Q: What does r²SCAN+rVV10 give for amorphous Zn78In17Si5 oxide (remark: a learned potential made the glass)?
A: The density is 5.643 g/cm³, the Young's modulus is 93.6 GPa, the ⟨CN_cation⟩ is 4.33, the mean bond length ⟨d⟩ is 2.000 Å and the energy of formation is -1.68 eV atom⁻¹.

Q: What does r²SCAN+rVV10 give for amorphous Ge25Se75 (remark: a learned potential made the glass)?
A: The density is 4.180 g/cm³, the Young's modulus is 14.7 GPa, the mean coordination number (MCN) is 2.50, the mean bond length ⟨d⟩ is 2.375 Å and the energy of formation is -0.138 eV atom⁻¹.

Task: estimate the r²SCAN+rVV10 result for Zr-Hf-La-O glass (cation ratio Zr:Hf:La = 50:30:20) (remark: a learned potential made the glass).
Answer: density 6.841 g/cm³, Young's modulus 115 GPa, ⟨CN_cation⟩ 6.54, mean bond length ⟨d⟩ 2.204 Å and energy of formation -3.71 eV atom⁻¹

Task: estimate the r²SCAN result for non-crystalline Mo7Pd3 (remark: a learned potential made the glass).
Answer: density 10.41 g/cm³, mean coordination number (MCN) 12.5, mean bond length ⟨d⟩ 2.831 Å and energy of formation 0.227 eV atom⁻¹

Q: What does r²SCAN+rVV10 give for Ta-La-Nb-Hf-O glass (cation ratio Ta:La:Nb:Hf = 55:18:16:11) (remark: a learned potential made the glass)?
A: The density is 7.174 g/cm³, the Young's modulus is 86.3 GPa, the ⟨CN_cation⟩ is 6.23, the mean bond length ⟨d⟩ is 2.118 Å and the energy of formation is -3.22 eV atom⁻¹.

Q: What does r²SCAN give for amorphous W60Ir40 (remark: a learned potential made the glass)?
A: The density is 19.70 g/cm³, the mean coordination number (MCN) is 12.1, the mean bond length ⟨d⟩ is 2.807 Å and the energy of formation is 0.117 eV atom⁻¹.

Q: What does r²SCAN+rVV10 give for amorphous Ge32Sb31Ga6S31 (remark: a learned potential made the glass)?
A: The density is 4.782 g/cm³, the Young's modulus is 41.4 GPa, the mean coordination number (MCN) is 3.20, the mean bond length ⟨d⟩ is 2.540 Å and the energy of formation is -0.104 eV atom⁻¹.

Task: estimate the r²SCAN+rVV10 result for amorphous Si65B35 oxide (remark: a learned potential made the glass).
Answer: density 2.078 g/cm³, Young's modulus 44.0 GPa, ⟨CN_cation⟩ 3.65, mean bond length ⟨d⟩ 1.546 Å and energy of formation -2.83 eV atom⁻¹

Q: What does r²SCAN+rVV10 give for amorphous Sb5Se75Te20 (remark: a learned potential made the glass)?
A: The density is 4.717 g/cm³, the Young's modulus is 14.1 GPa, the mean coordination number (MCN) is 2.11, the mean bond length ⟨d⟩ is 2.497 Å and the energy of formation is 0.0684 eV atom⁻¹.

Task: estimate the r²SCAN+rVV10 result for Ta-Si-Al-O glass (cation ratio Ta:Si:Al = 55:31:14) (remark: a learned potential made the glass).
Answer: density 5.364 g/cm³, Young's modulus 77.8 GPa, ⟨CN_cation⟩ 4.80, mean bond length ⟨d⟩ 1.837 Å and energy of formation -3.01 eV atom⁻¹

Q: What does r²SCAN+rVV10 give for amorphous Ta50Bi27Ti23 oxide (remark: a learned potential made the glass)?
A: The density is 7.360 g/cm³, the Young's modulus is 84.0 GPa, the ⟨CN_cation⟩ is 5.68, the mean bond length ⟨d⟩ is 2.061 Å and the energy of formation is -2.74 eV atom⁻¹.

Task: estimate the r²SCAN+rVV10 result for tin-arsenic-tellurium glass (13 at.% Sn, 50 at.% As and 37 at.% Te) (remark: a learned potential made the glass).
Answer: density 5.467 g/cm³, Young's modulus 24.3 GPa, mean coordination number (MCN) 2.80, mean bond length ⟨d⟩ 2.694 Å and energy of formation 0.0452 eV atom⁻¹

Q: What does r²SCAN+rVV10 give for Si38.7Al2O16.6N42.6 glass (remark: a learned potential made the glass)?
A: The density is 2.910 g/cm³, the Young's modulus is 209 GPa, the ⟨CN_cation⟩ is 4.02, the mean bond length ⟨d⟩ is 1.723 Å and the energy of formation is -1.51 eV atom⁻¹.

Q: What does r²SCAN+rVV10 give for Si-La-B-O glass (cation ratio Si:La:B = 66:26:8) (remark: a learned potential made the glass)?
A: The density is 3.528 g/cm³, the Young's modulus is 66.8 GPa, the ⟨CN_cation⟩ is 4.69, the mean bond length ⟨d⟩ is 1.952 Å and the energy of formation is -3.16 eV atom⁻¹.

Task: estimate the r²SCAN+rVV10 result for amorphous Ge33Te49S18 (remark: a learned potential made the glass).
Answer: density 4.776 g/cm³, Young's modulus 21.0 GPa, mean coordination number (MCN) 2.70, mean bond length ⟨d⟩ 2.549 Å and energy of formation -0.0266 eV atom⁻¹

Q: What does a learned potential give for amorphous Ge9Ga7S84?
A: The density is 2.319 g/cm³, the atomic density (N) is 36.42 atoms/nm³ and the average CN is 2.337.